Compound, Space group, Case, Method, Remark, Result
ordered Cd₀.₇₅Mg₀.₂₅S₀.₅Te₀.₅, Pmm2, (100) in-plane biaxial strain of +1.6%, MN15-L, doubtful, directionally averaged hole effective mass (harmonic mean) 0.373 m₀
LuCuO₃, Pbcm, applied [010]–[001] shear of +1.5%, PBEsol, -, directionally averaged hole effective mass (harmonic mean) 1.109 m₀; median of the optical transition energies 2.313 eV; strain energy 0.528 meV per atom; shearing stress 0.954 GPa
Hf₂N₂Se, Immm, -, GLLB-SC, -, directionally averaged hole effective mass (harmonic mean) 0.342 m₀
AgCN, R3m, (112̄0) in-plane biaxial strain of -0.5%, GLLB-SC, -, directionally averaged hole effective mass (harmonic mean) 1.807 m₀